Compound	Space group	System	Functional	Surface energy σ [J/m²]
(001) GaAl₄N₅ surface	Immm, orthorhombic	21.7 Å thick	PET-OMAD-S (machine-learned potential)	3.3